RPBE gives MeSH adsorbed on Mo(110), with half a layer of O in threefold hollows (2×1) (non-dissociative adsorption, θ = 0.89 nm⁻²) (remark: at best metastable, as a reacted form is lower in r2SCAN+rVV10) a min. d(S–Mo), adsorbate S to surface Mo of 2.68 Å.